First-principles data

compound; system; theory; remark; result
amorphous Si₂N₂O surface terminated with 1.7 NH₂, 3.4 OH and 3.4 NH groups per nm²; "reaction O-H* + HfCl4 → O-HfCl3* + HCl at a full inhibitor layer of (dimethylamino)trimethylsilane (bound by SiMe3(NMe2) + H* → SiC3H9* + C2H7N; 2.5 per nm²), less one molecule per cell,, 1.18 nm² surface unit cell, gas-phase pressure of 10 Pa"; transition-state theory on r²SCAN+rVV10; "not checked against measurements; its edge-sharing tetrahedra may be unusually reactive; no saddle was found; one patch of a glass that a learned potential made; the products lie above the transition state; the slab has a lower form; with estimated vibrations"; "log10 of the site-normalised net rate (s⁻¹) at 150 °C, parallel reactions not considered 3.8; log10 of the site-normalised net rate (s⁻¹) at 250 °C, parallel reactions not considered 3.1; log10 of the site-normalised net rate (s⁻¹) at 350 °C, parallel reactions not considered 2.5"
gas-phase PF₃⁺ formation via e⁻ + Mo(PF₃)₃ → Mo(PF₃)₂ + PF₃⁺ + 2e⁻; -; ωB97M-V//ωB97X-D3(BJ); "not checked against measurements; a ground state's spin is unsure"; Eth (thermochemical, 0 K) 13.90 eV